Relaxed structures from a DFT study of one Kr atom in amorphous Al2SiO5

They can include metastable forms, forms that only their symmetry keeps from distorting, and reference structures, such as a clean host or a free molecule. Many lattices were held, and may come from another functional. Learned potentials proposed many of the starting structures, and made any amorphous part.

A cell of the film with one added Kr (28 Al, 1 Kr, 70 O and 14 Si atoms), relaxed in r2SCAN+rVV10:
113
Lattice="10.8917 -0.079 0.1171 -0.082 11.3773 -0.0126 0.1169 -0.006 10.499" pbc="T T T"
Al 3.282 8.365 0.028
O 0.688 11.343 0.135
Al 9.333 3.232 0.259
O 6.276 6.218 0.445
O 1.779 6.347 0.56
O 8.345 8.256 0.6
O 10.843 2.45 0.675
Al 0.33 7.799 0.708
O 5.541 0.878 0.774
O 1.778 8.98 0.772
Al 3.945 2.011 1.121
O 4.08 7.352 1.25
Si 0.852 10.31 1.342
O 7.388 10.601 1.301
O 2.167 2.211 1.496
O 8.808 4.161 1.624
O 10.412 9.246 1.568
Si 6.799 0.623 1.787
Al 2.947 6.093 1.838
O 7.672 1.969 1.873
Si 0.742 2.841 1.985
O 4.358 5.02 1.995
Al 5.557 6.533 2.043
O 10.339 6.818 2.111
O 0.942 4.385 2.336
Al 8.997 8.045 2.273
Kr 4.203 9.907 2.274
Si 7.838 3.451 2.701
O 7.029 7.447 2.725
O 1.48 10.951 2.669
O 4.441 2.21 2.844
O 6.456 4.255 2.935
O 0.039 1.952 3.099
Al 0.433 5.869 3.077
O 6.326 0.303 3.323
O 2.126 6.538 3.309
Al 4.785 3.886 3.504
O 5.026 6.768 3.926
O 8.99 8.721 3.858
O 8.507 3.084 4.111
Si 6.366 7.664 4.223
Al 1.977 0.2 4.277
Al 5.044 1.158 4.315
Al 9.607 1.781 4.29
O 8.736 0.247 4.497
O 5.967 9.258 4.515
Al 7.142 10.706 4.641
O 3.479 4.635 4.665
O 10.615 5.71 4.74
O 3.673 11.293 4.661
Al 3.211 6.616 4.847
O 5.282 2.781 5.047
O 2.033 1.889 5.102
O 3.264 8.444 5.113
O 0.835 10.597 5.278
O 7.438 7.294 5.388
Si 8.735 8.325 5.395
Al 4.379 9.767 5.372
O 6.059 0.217 5.737
O 10.409 1.416 5.824
Al 2.768 3.415 5.755
Si 0.084 6.546 5.983
O 8.187 9.756 5.99
O 1.677 6.811 6.122
Al 9.348 11.205 6.13
O 10.02 7.806 6.198
Si 0.854 1.837 6.601
Al 5.501 3.492 6.623
O 1.244 3.462 6.727
O 4.026 6.635 6.681
O 6.074 5.083 6.887
Si 1.017 10.545 6.904
Al 2.941 8.124 6.968
O 4.515 9.302 7.075
O 3.837 3.378 7.227
O 1.791 0.624 7.256
Al 6.638 0.657 7.319
O 8.356 0.628 7.367
O 10.504 5.549 7.36
O 1.774 9.31 7.491
O 10.361 10.708 7.53
O 6.426 2.392 7.727
O 8.435 4.016 7.723
Si 5.164 6.126 7.702
O 10.789 1.942 8.215
Si 9.309 5.236 8.382
O 5.899 7.39 8.446
Al 0.699 3.662 8.485
Al 5.568 9.249 8.476
O 5.751 11.167 8.547
Al 9.592 0.653 8.689
Si 7.585 3.07 8.717
O 1.913 5.066 8.72
Al 3.389 3.833 8.947
O 8.446 6.423 8.917
O 4.584 5.26 9.012
O 2.915 7.522 8.985
O 2.022 2.751 9.26
Si 1.695 6.502 9.407
O 7.106 9.133 9.444
O 10.179 4.355 9.521
O 0.291 7.278 9.518
O 8.603 2.078 9.569
Al 7.283 7.302 9.813
O 6.943 3.873 9.917
O 4.48 9.554 9.895
O 9.15 10.803 9.85
Al 4.737 11.299 9.965
O 3.421 0.812 10.356
Al 1.726 1.442 10.383
O 4.344 3.348 10.462
Al 5.526 4.697 10.481
Si 8.168 9.796 10.523

A cell of the film with one added Kr (28 Al, 1 Kr, 70 O and 14 Si atoms), relaxed in r2SCAN+rVV10:
113
Lattice="10.8917 -0.079 0.1171 -0.082 11.3773 -0.0126 0.1169 -0.006 10.499" pbc="T T T"
Si 7.891 9.819 0.121
Al 9.368 3.272 0.233
O 0.718 11.26 0.287
O 1.892 6.27 0.358
O 6.227 6.271 0.44
Al 0.341 7.583 0.52
O 1.756 8.795 0.471
O 8.225 8.267 0.645
O 5.177 0.777 0.944
Al 3.774 2.05 1.037
O 10.764 2.55 0.954
Si 0.936 10.016 1.228
O 7.085 10.639 1.307
O 4.029 7.41 1.365
O 10.469 8.974 1.418
O 2.065 2.069 1.548
O 8.601 4.177 1.48
Al 2.85 6.013 1.825
Si 6.488 0.645 1.908
O 7.324 2.024 1.921
O 10.351 6.594 1.941
O 4.319 5.082 2.024
Si 0.86 3.002 2.097
Al 5.514 6.56 2.068
O 1.344 4.57 2.231
Al 9.052 7.875 2.19
Kr 9.764 0.069 2.58
Si 7.699 3.516 2.64
O 1.714 10.225 2.614
O 7.04 7.42 2.737
O 4.273 2.401 2.761
O 6.392 4.413 2.967
Al 0.502 5.914 3.06
O 2.12 6.729 3.281
O 6.053 0.395 3.463
O 0.166 2.627 3.479
Al 4.735 3.993 3.485
O 9.245 8.502 3.769
O 8.476 3.289 4.018
O 5.005 6.901 3.961
Al 4.382 1.356 4.213
Si 6.388 7.749 4.206
Al 2.219 10.012 4.235
Al 9.602 2.082 4.446
O 6.006 9.34 4.456
O 3.622 11.122 4.577
O 3.479 4.826 4.691
O 10.688 5.764 4.711
Al 7.03 10.949 4.719
Al 3.26 6.74 4.8
O 8.427 0.774 4.918
O 2.557 2.106 5.015
O 5.173 2.796 5.02
O 3.227 8.698 5.045
Si 8.827 8.368 5.299
O 0.84 10.281 5.272
O 7.467 7.425 5.382
Al 4.623 9.945 5.522
O 8.344 9.88 5.724
O 10.616 1.354 5.793
Al 2.865 3.672 5.865
Si 1.307 1.717 6.034
Si 0.112 6.615 5.962
O 5.865 11.319 6.016
O 1.71 6.946 6.09
O 10.031 7.848 6.226
Al 9.381 -0.032 6.251
Al 5.547 3.467 6.589
O 4.083 6.749 6.588
O 1.268 3.24 6.722
O 6.067 5.088 6.835
Si 0.988 10.486 6.889
O 1.865 0.561 7.006
Al 2.958 8.172 7.055
O 4.488 9.283 7.153
O 3.902 3.418 7.285
O 10.519 5.546 7.261
Al 6.628 0.604 7.485
O 8.361 0.561 7.597
Si 5.179 6.158 7.643
O 1.788 9.345 7.601
O 10.374 10.725 7.555
O 6.487 2.375 7.669
O 8.528 3.977 7.667
Si 9.385 5.223 8.341
O 1.965 5.043 8.418
O 5.93 7.398 8.416
Al 0.75 3.454 8.485
Al 5.539 9.261 8.564
Si 7.624 3.085 8.674
O 5.688 11.18 8.717
Al 9.645 0.563 8.892
O 0.143 1.73 8.853
O 2.979 7.476 8.863
Al 3.424 3.894 8.976
O 4.582 5.328 8.979
O 8.494 6.367 8.95
Si 1.76 6.414 9.21
O 0.319 7.117 9.327
O 10.267 4.301 9.444
O 7.109 9.139 9.415
O 2.053 2.987 9.539
O 8.575 2.118 9.614
O 6.926 3.986 9.75
Al 7.298 7.287 9.787
O 4.455 9.505 10.001
Al 4.526 11.266 10.021
O 9.115 10.768 10.063
O 3.251 0.895 10.157
Al 1.47 1.453 10.28
Al 5.552 4.747 10.429
O 4.397 3.396 10.471
Al 3.435 8.206 10.493

A cell of the film with one added Kr (28 Al, 1 Kr, 70 O and 14 Si atoms), relaxed in r2SCAN+rVV10:
113
Lattice="10.8917 -0.079 0.1171 -0.082 11.3773 -0.0126 0.1169 -0.006 10.499" pbc="T T T"
Si 7.971 9.803 0.132
Al 9.384 3.211 0.187
O 0.653 11.326 0.346
O 1.873 6.292 0.48
O 6.251 6.289 0.458
Al 0.294 7.69 0.649
O 1.718 8.875 0.604
O 8.307 8.253 0.674
O 10.779 2.464 0.849
O 5.121 0.618 0.932
Al 3.793 1.999 0.996
Si 0.877 10.138 1.341
O 2.11 2.071 1.45
O 4.087 7.566 1.353
O 7.181 10.559 1.367
O 8.647 4.076 1.478
O 7.247 1.943 1.563
O 10.416 9.108 1.587
Si 6.498 0.555 1.808
Al 2.976 6.227 1.83
Si 0.821 2.825 2.049
O 4.364 5.165 1.988
Al 5.549 6.657 2.043
O 10.354 6.701 2.093
Al 9.029 7.97 2.313
O 1.095 4.381 2.381
Si 7.661 3.285 2.471
O 4.3 2.367 2.726
O 1.687 10.366 2.696
O 7.054 7.423 2.782
O 6.393 4.204 2.862
Al 0.543 5.867 3.08
O 0.19 1.999 3.24
O 2.163 6.708 3.288
O 6.152 0.431 3.409
Al 4.726 3.972 3.45
O 8.37 2.651 3.753
O 4.984 6.934 3.943
O 9.04 8.611 3.911
Al 4.618 1.312 4.138
Al 9.656 1.657 4.209
Si 6.352 7.78 4.226
Al 2.224 10.114 4.291
O 5.979 9.38 4.375
O 8.777 0.172 4.527
Al 7.093 10.831 4.639
O 3.66 11.203 4.596
O 3.515 4.855 4.699
O 0.048 5.825 4.69
Al 3.274 6.772 4.839
O 2.381 2.224 4.965
O 5.174 2.796 5.012
Kr 8.269 5.014 5.05
O 3.246 8.761 5.035
O 0.837 10.287 5.344
O 7.282 7.517 5.518
Si 8.702 8.37 5.46
Al 4.641 9.991 5.507
O 10.528 1.374 5.793
Al 2.793 3.71 5.839
O 6.022 0.016 5.915
Si 1.203 1.815 6.022
Si 0.164 6.652 6.039
O 8.211 9.8 6.052
O 1.731 7.081 6.185
O 9.973 7.797 6.248
Al 9.374 11.202 6.197
Al 5.476 3.477 6.596
O 4.08 6.788 6.634
O 1.184 3.335 6.732
O 6.015 5.079 6.912
Si 1.037 10.572 6.946
O 1.835 0.676 6.986
Al 2.977 8.228 7.112
O 4.561 9.307 7.125
O 3.835 3.47 7.272
O 10.562 5.597 7.345
Al 6.683 0.636 7.406
O 8.417 0.662 7.418
O 10.402 10.722 7.596
O 6.464 2.401 7.655
O 8.525 4.029 7.718
Si 5.155 6.174 7.703
O 1.911 9.495 7.674
Si 9.399 5.252 8.389
O 5.939 7.407 8.446
Al 0.736 3.499 8.488
O 1.944 5.107 8.509
Al 5.61 9.263 8.54
Si 7.587 3.126 8.671
O 5.769 11.189 8.651
Al 9.618 0.618 8.816
O 0.123 1.764 8.797
O 2.933 7.529 8.942
Al 3.411 3.924 8.991
O 4.552 5.366 9.049
O 8.511 6.413 8.96
Si 1.729 6.456 9.328
O 8.55 2.118 9.543
O 2.052 2.988 9.493
O 10.268 4.324 9.481
O 0.299 7.182 9.468
O 7.127 9.123 9.475
O 6.903 4.009 9.77
Al 7.318 7.295 9.815
O 4.459 9.547 9.914
Al 4.53 11.29 9.895
O 9.086 10.814 9.993
O 3.243 0.886 10.054
Al 1.453 1.467 10.228
O 4.408 3.371 10.467
Al 5.536 4.749 10.498
Al 3.392 8.351 10.502

A cell of the film with one added Kr (28 Al, 1 Kr, 70 O and 14 Si atoms), relaxed in r2SCAN+rVV10:
113
Lattice="10.8917 -0.079 0.1171 -0.082 11.3773 -0.0126 0.1169 -0.006 10.499" pbc="T T T"
Al 3.347 8.423 0.033
Al 9.345 3.244 0.195
Si 7.952 9.82 0.16
O 3.998 3.928 0.326
O 0.63 0.022 0.524
O 1.853 6.283 0.531
O 6.209 6.35 0.481
O 1.734 8.932 0.511
Al 0.363 7.637 0.643
O 8.299 8.287 0.725
O 10.771 2.566 0.923
Al 3.936 2.283 1.051
O 5.052 0.616 1.169
O 2.17 2.018 1.315
O 8.551 4.136 1.421
O 4.055 7.55 1.383
Si 0.886 10.115 1.361
O 7.176 10.643 1.368
O 10.476 9.04 1.603
O 7.292 1.964 1.882
Al 2.975 6.173 1.875
Si 6.477 0.581 1.973
O 10.359 6.632 2.046
Si 0.926 2.766 2.098
Al 5.529 6.686 2.123
O 4.395 5.277 2.312
Al 9.074 7.926 2.308
O 1.163 4.301 2.502
Si 7.732 3.428 2.618
O 1.808 10.321 2.639
O 4.279 2.487 2.796
O 7.046 7.427 2.819
O 6.483 4.296 3.113
Al 0.498 5.816 3.097
O 0.275 1.826 3.2
O 2.108 6.659 3.321
O 6.057 0.389 3.53
Al 4.791 4.041 3.595
O 8.693 3.083 3.859
O 9.13 8.595 3.882
O 4.991 6.959 4.06
Al 4.427 1.349 4.19
Al 9.682 1.746 4.174
Si 6.394 7.723 4.302
Al 2.217 10.03 4.261
O 8.642 0.349 4.504
O 5.994 9.314 4.507
O 3.609 11.152 4.632
O 10.652 5.764 4.743
Al 7.037 10.819 4.694
O 3.524 4.833 4.813
O 2.483 2.185 4.941
Al 3.253 6.713 4.861
O 5.189 2.755 5.04
O 3.208 8.721 5.083
O 0.676 10.15 5.118
Si 8.785 8.354 5.421
O 7.453 7.372 5.478
Al 4.603 9.957 5.567
O 10.525 1.393 5.733
Si 1.223 1.749 5.915
Al 2.842 3.661 5.913
O 8.235 9.812 5.936
Si 0.11 6.592 5.993
O 5.893 11.325 5.983
O 1.716 6.886 6.101
Al 9.311 11.276 6.113
O 10.029 7.827 6.287
Al 5.521 3.476 6.578
O 4.081 6.795 6.627
O 1.753 0.463 6.711
O 1.227 3.232 6.702
O 6.048 5.106 6.73
Si 0.858 10.386 6.712
Al 2.945 8.148 7.095
O 4.449 9.334 7.229
O 3.896 3.322 7.287
O 10.507 5.535 7.303
Al 6.68 0.652 7.397
O 8.407 0.71 7.371
O 1.641 9.241 7.439
O 10.32 10.701 7.486
O 6.47 2.398 7.646
Si 5.198 6.147 7.619
O 8.426 4.06 7.756
Si 9.383 5.233 8.395
O 5.953 7.387 8.418
Al 0.809 3.548 8.452
O 1.901 5.048 8.539
Al 5.605 9.262 8.588
Si 7.529 3.119 8.711
O 5.956 11.131 8.683
Al 9.544 0.597 8.773
O 10.917 1.674 8.935
O 4.613 5.242 8.871
O 8.525 6.378 9.044
O 2.973 7.522 8.982
Al 3.664 3.427 9.093
Kr 2.557 11.183 9.051
O 2.071 2.767 9.388
Si 1.777 6.401 9.354
O 10.264 4.279 9.457
O 0.344 7.147 9.46
O 7.147 9.091 9.494
O 8.492 2.115 9.59
O 4.43 1.818 9.748
O 6.747 3.899 9.828
Al 7.333 7.308 9.841
Al 4.928 0.136 9.975
O 9.083 10.795 9.97
O 4.588 9.651 10.054
Al 1.103 1.575 10.303
Al 5.493 4.91 10.386

A cell of the film with one added Kr (28 Al, 1 Kr, 70 O and 14 Si atoms), relaxed in r2SCAN+rVV10:
113
Lattice="10.8917 -0.079 0.1171 -0.082 11.3773 -0.0126 0.1169 -0.006 10.499" pbc="T T T"
Si 7.956 9.811 0.108
Al 9.318 3.271 0.232
O 6.243 6.235 0.424
O 1.731 6.291 0.412
O 0.635 11.361 0.378
Al 0.276 7.682 0.583
O 8.251 8.242 0.62
O 1.708 8.882 0.602
O 5.383 0.855 0.79
O 10.795 2.591 0.833
Al 3.835 2.067 0.998
O 3.986 7.255 1.166
Si 0.818 10.126 1.329
O 7.28 10.648 1.364
O 2.121 2.161 1.476
O 10.359 9.095 1.474
O 8.682 4.197 1.557
Si 6.64 0.673 1.827
Al 2.807 5.974 1.791
O 7.497 2.028 1.879
Si 0.838 2.96 2.03
Al 5.47 6.501 2.029
O 10.309 6.706 2.029
O 4.268 5.052 2.1
Al 8.981 7.951 2.235
Kr 4.314 9.787 2.214
O 1.246 4.532 2.288
O 4.356 2.331 2.729
Si 7.75 3.507 2.682
O 7.001 7.396 2.707
O 1.488 10.367 2.755
O 6.406 4.365 2.97
Al 0.473 5.929 3.061
O 0.1 2.32 3.272
O 2.108 6.725 3.255
O 6.169 0.412 3.394
Al 4.726 3.953 3.492
O 9.035 8.667 3.798
O 4.951 6.938 3.915
O 8.451 3.153 4.084
Al 4.658 1.281 4.154
Si 6.366 7.715 4.185
Al 9.613 1.916 4.328
Al 2.155 10.142 4.311
O 8.705 0.397 4.547
O 6.026 9.316 4.473
Al 7.119 10.829 4.637
O 3.623 11.22 4.64
O 3.483 4.841 4.708
O 10.688 5.737 4.725
Al 3.23 6.751 4.776
O 2.376 2.217 4.982
O 5.197 2.783 4.995
O 3.181 8.775 5.039
Si 8.741 8.365 5.344
O 0.762 10.341 5.348
O 7.425 7.354 5.37
Al 4.622 9.978 5.503
O 10.547 1.409 5.81
Al 2.776 3.71 5.849
O 6.006 0.015 5.886
O 8.248 9.817 5.918
Si 0.102 6.625 5.955
Si 1.223 1.806 6.057
O 1.694 6.986 6.073
O 10.011 7.85 6.168
Al 9.384 11.251 6.15
Al 5.504 3.493 6.558
O 4.066 6.796 6.564
O 1.189 3.326 6.76
O 6.053 5.111 6.771
O 1.835 0.651 7.017
Al 2.941 8.21 7.043
Si 0.997 10.565 6.952
O 4.512 9.301 7.108
O 3.861 3.466 7.24
O 10.522 5.611 7.295
Al 6.666 0.629 7.38
O 8.403 0.666 7.406
O 6.458 2.396 7.633
O 8.526 3.994 7.604
Si 5.185 6.19 7.584
O 1.838 9.432 7.627
O 10.367 10.741 7.584
Si 9.355 5.236 8.319
O 5.942 7.416 8.372
Al 0.719 3.468 8.518
O 1.908 5.078 8.5
Al 5.558 9.262 8.515
Si 7.638 3.081 8.602
O 5.739 11.178 8.61
Al 9.622 0.609 8.806
O 0.131 1.745 8.82
Al 3.403 3.942 8.935
O 4.593 5.352 8.911
O 8.449 6.38 8.903
O 2.887 7.495 8.875
Si 1.654 6.46 9.261
O 2.096 2.936 9.446
O 10.209 4.319 9.44
O 0.244 7.228 9.377
O 7.054 9.14 9.488
O 8.563 2.103 9.553
O 6.991 3.982 9.721
Al 7.29 7.296 9.79
O 4.398 9.536 9.868
O 9.091 10.77 9.931
Al 4.599 11.299 9.94
O 3.292 0.861 10.208
Al 1.474 1.476 10.266
Al 5.592 4.753 10.311
O 4.406 3.446 10.432
Al 3.352 8.277 10.452

A cell of the film (28 Al, 70 O and 14 Si atoms), relaxed in r2SCAN+rVV10:
112
Lattice="10.8917 -0.079 0.1171 -0.082 11.3773 -0.0126 0.1169 -0.006 10.499" pbc="T T T"
Al 3.327 8.41 0.09
O 0.695 11.339 0.122
Al 9.347 3.229 0.236
O 6.247 6.276 0.431
O 1.873 6.363 0.588
O 8.358 8.275 0.6
O 10.827 2.415 0.666
Al 0.365 7.814 0.726
O 5.472 0.833 0.813
O 1.814 8.994 0.79
Al 3.914 2.004 1.119
Si 0.89 10.319 1.333
O 7.365 10.59 1.274
O 4.122 7.555 1.429
O 2.148 2.212 1.484
O 8.773 4.128 1.591
O 10.447 9.253 1.58
Si 6.754 0.583 1.79
O 7.617 1.931 1.893
O 4.397 5.095 1.937
Al 3.015 6.218 1.891
Si 0.71 2.793 1.99
Al 5.593 6.606 2.048
O 10.364 6.816 2.101
Al 9.027 8.053 2.274
O 0.828 4.326 2.386
O 1.587 10.938 2.628
Si 7.825 3.419 2.685
O 7.071 7.444 2.745
O 4.425 2.231 2.836
O 6.454 4.232 2.937
O 0.035 1.835 3.068
Al 0.423 5.847 3.086
O 6.259 0.227 3.302
O 2.12 6.498 3.342
Al 4.79 3.894 3.499
O 5.059 6.729 3.948
O 9.042 8.695 3.875
O 8.535 3.073 4.08
Al 2.007 0.17 4.245
Si 6.383 7.643 4.237
Al 5.02 1.14 4.283
Al 9.603 1.747 4.263
O 8.697 0.24 4.49
O 5.948 9.234 4.47
O 3.695 11.223 4.543
Al 7.107 10.69 4.634
O 3.489 4.626 4.661
O 10.593 5.748 4.747
Al 3.207 6.587 4.882
O 5.26 2.76 5.05
O 2.061 1.857 5.087
O 3.262 8.411 5.108
Al 4.373 9.734 5.32
O 0.875 10.574 5.259
O 7.448 7.295 5.409
Si 8.748 8.32 5.408
O 6.038 0.213 5.728
Al 2.788 3.382 5.741
O 10.407 1.394 5.8
Si 0.079 6.552 5.999
O 8.166 9.75 5.979
O 1.673 6.805 6.142
Al 9.311 11.206 6.125
O 10.014 7.809 6.25
Si 0.844 1.828 6.587
Al 5.492 3.492 6.62
O 1.25 3.452 6.692
O 4.013 6.629 6.701
O 6.06 5.084 6.896
Si 1.012 10.537 6.887
Al 2.947 8.136 6.966
O 4.514 9.31 7.059
O 3.832 3.378 7.232
O 1.776 0.619 7.255
Al 6.615 0.666 7.309
O 8.334 0.628 7.362
O 10.508 5.522 7.362
O 1.768 9.307 7.495
O 10.35 10.706 7.501
O 6.413 2.398 7.731
O 8.408 4.037 7.744
Si 5.157 6.125 7.721
O 10.772 1.96 8.188
Al 0.699 3.699 8.44
Si 9.307 5.241 8.39
O 5.897 7.401 8.442
Al 5.564 9.262 8.477
O 5.729 11.178 8.541
Al 9.579 0.67 8.674
Si 7.55 3.095 8.736
O 1.932 5.092 8.717
O 8.468 6.444 8.924
Al 3.387 3.836 8.957
O 4.577 5.269 9.034
O 2.974 7.556 9.035
O 1.996 2.775 9.245
Si 1.761 6.519 9.436
O 7.133 9.144 9.406
O 10.188 4.359 9.518
O 0.347 7.273 9.547
O 8.58 2.095 9.565
Al 7.289 7.322 9.797
O 9.158 10.825 9.848
O 6.898 3.893 9.932
O 4.538 9.575 9.97
Al 4.716 11.318 9.959
O 3.396 0.832 10.315
Al 1.701 1.457 10.359
O 4.326 3.348 10.475
Al 5.49 4.721 10.535
Si 8.175 9.805 10.505

A cell of the film with one added Kr (28 Al, 1 Kr, 70 O and 14 Si atoms), relaxed in r2SCAN+rVV10:
113
Lattice="11.0831 -0.0884 0.2983 -0.0924 10.9986 0.2826 0.3009 0.2823 11.0026" pbc="T T T"
O 2.716 7.156 0.799
Si 1.607 8.333 0.799
O 0.128 1.501 0.947
O 4.752 0.05 0.985
Si 4.099 6.316 0.952
O 0.184 7.769 1.234
Al 6.703 7.763 1.251
Al 9.547 1.321 1.432
Al 1.674 1.97 1.386
O 8.909 10.667 1.382
O 5.21 7.173 1.72
O 9.475 4.866 1.756
O 8.36 7.795 1.847
O 2.06 9.519 1.779
O 7.09 3.274 1.892
O 3.917 5.048 1.916
Al 9.82 6.766 1.886
O 6.566 9.382 2.08
O 1.837 3.54 2.278
Al 8.314 9.459 2.448
O 4.414 2.574 2.616
Si 5.466 10.498 2.574
Si 3.418 3.808 2.736
O 6.487 0.657 2.887
O 2.072 0.909 2.923
Al 8.517 3.873 2.871
O 9.181 2.148 2.993
Al 6.079 2.321 2.973
Al 2.676 10.223 3.207
O 4.338 9.927 3.523
O 9.793 6.641 3.646
Al 0.969 4.212 3.811
O 7.681 5.068 3.866
O 1.277 5.894 3.981
O 8.781 9.725 4.06
O 3.143 4.082 4.316
Al 0.113 7.092 4.323
O 0.732 2.498 4.354
O 10.073 4.075 4.376
O 0.107 8.821 4.412
Si 1.365 0.876 4.5
Al 10.043 2.223 4.564
O 6.653 2.832 4.594
O 10.802 0.292 4.695
O 2.084 10.288 4.933
Al 9.091 5.564 4.95
Si 10.045 9.774 5.014
O 5.276 6.06 5.112
Al 6.582 4.647 5.206
Al 3.914 4.931 5.605
Al 7.204 1.654 5.809
O 3.973 8.251 5.799
O 6.725 8.296 5.76
Kr 4.436 0.979 5.883
O 8.98 1.976 5.962
O 10.222 6.479 6.037
O 7.026 10.946 5.969
O 1.668 1.18 6.1
Si 5.33 7.448 6.073
Al 2.525 9.08 6.226
O 7.878 5.168 6.296
O 5.234 3.99 6.367
Si 7.501 9.533 6.475
O 9.255 9.604 6.525
O 2.705 5.301 6.698
O 1.154 8.137 6.904
O 6.855 2.289 7.441
Si 1.051 1.211 7.564
O 5.416 6.941 7.6
Al 10.625 7.006 7.639
Al 9.122 2.244 7.72
O 2.712 9.837 7.848
Si 5.717 3.432 7.861
O 11.034 2.334 7.982
O 0.458 5.676 8.006
Al 8.041 5.199 8.091
Si 2.105 5.538 8.134
O 7.455 9.391 8.095
O 0.218 10.763 8.116
O 9.266 3.905 8.251
O 8.909 6.676 8.469
Al 1.119 9.146 8.47
Al 9.554 10.084 8.456
O 8.975 0.732 8.582
O 4.326 3.027 8.585
O 6.508 4.571 8.628
O 2.147 1.48 8.697
O 10.517 8.383 8.824
Al 10.995 3.933 8.867
O 1.967 4.036 8.896
O 2.809 6.741 8.889
Al 4.539 7.037 9.095
Si 2.944 2.738 9.381
Al 3.492 9.978 9.405
O 4.408 0.443 9.496
O 4.831 8.812 9.485
Al 6.548 9.276 9.582
Al 9.04 7.832 9.892
O 9.07 9.657 10.135
O 1.959 9.261 10.188
Al 8.634 0.299 10.379
O 6.754 10.85 10.445
Si 5.548 0.852 10.542
O 4.902 6.133 10.506
O 7.275 7.959 10.502
O 6.101 2.347 10.555
O 10.775 4.172 10.552
O 8.161 4.765 10.629
O 8.766 2.03 11.028
O 2.984 2.546 10.965
O 9.883 6.739 10.993
Al 7.456 3.251 11.139
Si 9.645 5.124 11.116

A cell of the film with one added Kr (28 Al, 1 Kr, 70 O and 14 Si atoms), relaxed in r2SCAN+rVV10:
113
Lattice="11.0831 -0.0884 0.2983 -0.0924 10.9986 0.2826 0.3009 0.2823 11.0026" pbc="T T T"
O 2.674 7.108 0.816
Si 1.603 8.32 0.809
O 4.742 0.058 0.992
O 0.15 1.567 0.973
Si 4.096 6.328 0.957
O 0.157 7.8 1.24
Al 6.686 7.788 1.223
O 8.953 10.668 1.338
Al 9.564 1.328 1.383
Al 1.735 1.954 1.379
O 5.171 7.256 1.697
O 9.46 4.886 1.759
O 8.347 7.815 1.804
O 2.089 9.472 1.811
O 7.062 3.296 1.885
O 4.003 5.051 1.914
Al 9.792 6.79 1.868
O 6.582 9.412 2.043
O 1.918 3.556 2.223
Al 8.326 9.478 2.408
Si 5.483 10.51 2.568
O 4.399 2.578 2.67
Si 3.462 3.865 2.792
O 6.506 0.673 2.861
O 2.129 0.873 2.876
O 9.096 2.095 2.934
Al 8.485 3.876 2.871
Al 6.071 2.326 2.98
Al 2.728 10.201 3.215
Al 0.711 4.186 3.445
O 4.386 9.924 3.542
O 1.134 5.846 3.64
O 9.7 6.691 3.64
O 7.625 5.085 3.848
O 0.633 2.417 4.018
O 8.778 9.73 4.028
O 9.94 4.034 4.226
Al 0.094 7.077 4.227
Si 1.353 0.875 4.415
O 3.283 4.214 4.352
O 0.103 8.797 4.423
Al 9.968 2.116 4.478
O 6.657 2.814 4.609
O 10.793 0.252 4.684
Al 9.048 5.589 4.918
O 2.103 10.314 4.936
Si 10.027 9.745 5
Al 6.578 4.645 5.208
O 5.332 6.097 5.185
Al 3.98 4.995 5.693
O 6.746 8.325 5.749
Al 7.208 1.665 5.839
O 3.999 8.284 5.807
O 1.627 1.298 6.011
O 9.004 1.958 5.971
Kr 0.847 4.125 6.028
O 10.287 6.436 6.005
O 6.884 10.975 5.99
Si 5.358 7.493 6.111
Al 2.559 9.119 6.234
O 7.908 5.147 6.281
O 5.263 3.967 6.372
Si 7.458 9.582 6.479
O 9.212 9.641 6.502
O 2.974 5.532 6.927
O 1.2 8.141 6.904
Si 1.087 1.2 7.527
O 6.846 2.269 7.461
Al 10.666 7.017 7.621
Al 9.186 2.234 7.747
O 5.457 7.044 7.655
Si 5.747 3.438 7.869
O 2.735 9.872 7.856
O 0.257 10.749 8.047
Al 8.089 5.194 8.075
O 7.433 9.417 8.09
O 11.03 2.239 8.183
O 9.342 3.919 8.235
O 0.513 5.791 8.178
Si 2.166 5.655 8.288
O 8.938 6.684 8.432
Al 9.578 10.082 8.434
Al 1.15 9.138 8.472
O 8.961 0.708 8.555
O 2.229 1.502 8.603
O 4.357 3.067 8.593
O 6.554 4.581 8.611
O 10.526 8.404 8.791
Al 11.058 3.944 8.93
O 2.004 4.08 8.93
O 2.802 6.882 9.061
Al 4.562 7.106 9.139
Si 2.979 2.743 9.361
Al 3.493 10.019 9.426
O 4.417 0.481 9.499
O 4.833 8.865 9.545
Al 6.553 9.303 9.584
Al 9.042 7.835 9.865
O 9.072 9.653 10.11
O 1.957 9.297 10.209
Al 8.639 0.299 10.353
O 4.924 6.149 10.514
O 7.275 7.963 10.476
O 6.76 10.871 10.454
Si 5.55 0.87 10.554
O 6.097 2.366 10.566
O 10.792 4.169 10.605
O 8.176 4.763 10.613
O 3.002 2.508 10.935
O 8.768 2.035 10.995
O 9.884 6.746 10.976
Al 7.458 3.259 11.14
Si 9.648 5.134 11.117
